clean tungsten (110) surface, reaction C5HF6O2* + H2O → Hhfac + OH* at a full inhibitor layer of hexafluoroacetylacetone (enol) (bound by Hhfac → C5HO2F6* + ½ H2; 2.0 per nm²), in-plane cell area 1.48 nm² by optB88-vdW//r2SCAN+rVV10 (remark: r2SCAN+rVV10 missed its lab check on layers' densities and losses) -> activation barrier from the adsorbed state 0.64 eV, ΔE_TS (vs. separated reactants) -0.39 eV, ΔE_rxn (separated reactants → adsorbed products) -0.57 eV, ΔE_r for non-interacting reactants going to non-interacting products 2.67 eV, desorption energy of the gaseous by-product 3.24 eV
layered hexagonal (held flat) Ga0.75Sc0.25N with La on 16.7% of the cation sites, stress-free, one quasi-random Ga28Sc12La8N48 cell by r2SCAN+rVV10 -> average QTAIM atomic charge of Ga 1.60 e, average QTAIM atomic charge of La 1.82 e, average QTAIM atomic charge of Sc 1.90 e, average QTAIM atomic charge of N -1.71 e
gas-phase dissociative electron attachment e⁻ + InCl(OtBu) → In(OtBu) + Cl⁻ by B2GP-PLYP-D3(BJ)//ωB97X-D3(BJ) (remark: not checked against measurements) -> thermochemical threshold at 0 K -1.55 eV
reaction CF3CN(g) + e⁻ → CF3(g) + CN⁺(g) + 2e⁻, parent molecule: trifluoroacetonitrile by PBE0-D3(BJ)//ωB97X-D3(BJ) -> thermochemical threshold at 0 K 18.76 eV